Simulation summary

Si(111) with one H bonded to every outermost Si atom, etch step Cl2(g) → Cl (on a further Si) + Cl (on a further Si), with the surface's Si-Si and Si-Si parted (the first reaction of Cl2 near the Ge-Si back bond of (*Si)GeCl3), 1.15 nm² supercell by r2SCAN+rVV10 => Cl-Cl distance at the transition state, a bond that the reaction breaks 2.45 angstrom, lower bound on the magnitude of the transition-state imaginary frequency 297 cm⁻¹